compound; symmetry; case; theory; calculated electronic band gap [eV]
Na3Ca3Sb2Bi; P-62m; -; HSE06; 1.16
Ir₂Nb₃Zr₃; Pmm2, no. 25; +1.12% shear strain between [100] and [001]; r²SCAN; 0.00
calcium hafnate (CaHfO₃); R-3, no. 148; -; HLE17; 5.67
K₂SeCl₂Br₄; I4/m, no. 87; -; TM; 1.87
Co₄ZrHf; P-3m1, no. 164; -; r²SCAN; 0.00
Al₃Ga₅Se₅S₃; P3m1, no. 156; at 3 GPa; HSE06+D3(BJ); 1.42
CuVTe₂; P2₁/m, no. 11; spins up-down-up-down; HSE06; 0.00
Sr2SBr2; R-3m; -; evGW0@r2SCAN; 6.00
Bi₃SbO₂S₄; Cm, no. 8; at 1.5 GPa; LDA; 1.07
NbNi2; I4/mmm; -; HSE06; 0.00
Mo₄Cr₂Ta₃; P-3m1, no. 164; +1.5% uniaxial strain along [1-100]; HSE06; 0.00
Zn₂CaO₃; Immm, no. 71; -; HSE06; 2.95
W₃NbS₄Se₄; P-6m2, no. 187; -3% biaxial strain in the (0001) plane, other dimensions held; HSE06+D3(BJ); 0.00
ZrHf₂Ba₂O₈; C2/m, no. 12; -; GW (G0W0@r2SCAN); 6.00
AlCo₂Ta₂As; I-42d, no. 122; -; HSE06; 1.29
PtHf₃Se₈; P1, no. 1; -2% biaxial strain in the (001) plane; HSE06+D3; 0.91